Computed values

Q: What does DD-r2SCAN give for Ca on Ga's site in zinc-blende GaAs (F-43m) (in its lowest form at each charge)?
A: The isotropic principal value of the elastic dipole (positive if it expands the crystal) (charge -1, Fermi level at the valence band top) is 10.0 eV.

Task: estimate the r²SCAN result for Be on Ga's site in zinc-blende GaP (F-43m) (in its lowest form at each charge) (remark: not checked against measurements).
Answer: isotropic principal value of the elastic dipole (positive if it expands the crystal) (charge -1, Fermi level at the valence band top) -6.2 eV